Task: estimate the scalar-relativistic PBE0 result for a free pair of neutral lithium and barium atoms (lowest electronic state found, head-on collision, by centre-of-mass energy) (remark: not checked against measurements).
Answer: r_min(E = 1000 eV) 0.3453 angstrom and r_min(E = 3000 eV) 0.2105 angstrom

Q: What does scalar-relativistic Hartree-Fock give for an isolated pair of neutral Ga and As atoms (lowest electronic state found, head-on collision, by centre-of-mass energy) (remark: not checked against measurements)?
A: The r_min(E = 1000 eV) is 0.582 angstrom and the r_min(E = 3000 eV) is 0.4047 angstrom.

Q: What does scalar-relativistic ωB97M-V give for a free pair of neutral barium and osmium atoms (lowest electronic state found, head-on collision, by centre-of-mass energy) (remark: not checked against measurements)?
A: The r_min(E = 300 eV) is 1.018 angstrom, the r_min(E = 1000 eV) is 0.766 angstrom and the r_min(E = 3000 eV) is 0.565 angstrom.

Q: What does scalar-relativistic CCSD(T) give for an isolated pair of neutral Cu and Ga atoms (lowest electronic state found, head-on collision, by centre-of-mass energy) (remark: not checked against measurements; less sure, as one determinant describes the pair poorly)?
A: The r_min(E = 100 eV) is 0.996 angstrom and the r_min(E = 300 eV) is 0.779 angstrom.

Q: What does scalar-relativistic Hartree-Fock give for a free pair of neutral yttrium and rhodium atoms (lowest electronic state found, head-on collision, by centre-of-mass energy) (remark: not checked against measurements)?
A: The r_min(E = 1 eV) is 1.923 angstrom, the r_min(E = 3 eV) is 1.758 angstrom, the r_min(E = 10 eV) is 1.566 angstrom, the r_min(E = 30 eV) is 1.367 angstrom, the r_min(E = 100 eV) is 1.126 angstrom and the r_min(E = 300 eV) is 0.908 angstrom.

Task: estimate the scalar-relativistic MP2 result for a free pair of neutral hydrogen and helium atoms (lowest electronic state found, head-on collision, by centre-of-mass energy) (remark: not checked against measurements).
Answer: r_min(E = 1 eV) 1.254 angstrom, r_min(E = 3 eV) 0.862 angstrom, r_min(E = 10 eV) 0.4782 angstrom, r_min(E = 30 eV) 0.2842 angstrom, r_min(E = 100 eV) 0.1502 angstrom and r_min(E = 300 eV) 0.0712 angstrom

Task: estimate the scalar-relativistic CCSD(T) result for an isolated pair of neutral F and Y atoms (lowest electronic state found, head-on collision, by centre-of-mass energy) (remark: not checked against measurements).
Answer: r_min(E = 1 eV) 1.401 angstrom, r_min(E = 3 eV) 1.359 angstrom, r_min(E = 10 eV) 1.254 angstrom, r_min(E = 30 eV) 1.085 angstrom, r_min(E = 100 eV) 0.861 angstrom and r_min(E = 300 eV) 0.662 angstrom

Q: What does scalar-relativistic CCSD(T) give for a free pair of neutral nitrogen and copper atoms (lowest electronic state found, head-on collision, by centre-of-mass energy) (remark: not checked against measurements)?
A: The r_min(E = 1000 eV) is 0.3701 angstrom and the r_min(E = 3000 eV) is 0.2288 angstrom.

Q: What does scalar-relativistic LDA give for a free pair of neutral osmium and lead atoms (lowest electronic state found, head-on collision, by centre-of-mass energy) (remark: not checked against measurements)?
A: The r_min(E = 300 eV) is 1.038 angstrom, the r_min(E = 1000 eV) is 0.791 angstrom and the r_min(E = 3000 eV) is 0.596 angstrom.

Q: What does scalar-relativistic ωB97M-V give for a free pair of neutral vanadium and bismuth atoms (lowest electronic state found, head-on collision, by centre-of-mass energy) (remark: not checked against measurements)?
A: The r_min(E = 1000 eV) is 0.657 angstrom and the r_min(E = 3000 eV) is 0.4707 angstrom.

Task: estimate the scalar-relativistic MP2 result for an isolated pair of neutral Cl and Cu atoms (lowest electronic state found, head-on collision, by centre-of-mass energy) (remark: not checked against measurements).
Answer: r_min(E = 1 eV) 1.515 angstrom, r_min(E = 3 eV) 1.458 angstrom, r_min(E = 10 eV) 1.328 angstrom, r_min(E = 30 eV) 1.140 angstrom, r_min(E = 100 eV) 0.893 angstrom and r_min(E = 300 eV) 0.691 angstrom

Q: What does scalar-relativistic LDA give for a free pair of neutral rhodium and lead atoms (lowest electronic state found, head-on collision, by centre-of-mass energy) (remark: not checked against measurements; lacks spin-orbit coupling, which matters here)?
A: The r_min(E = 1 eV) is 1.879 angstrom, the r_min(E = 3 eV) is 1.823 angstrom, the r_min(E = 10 eV) is 1.693 angstrom, the r_min(E = 30 eV) is 1.508 angstrom, the r_min(E = 100 eV) is 1.253 angstrom and the r_min(E = 300 eV) is 1.002 angstrom.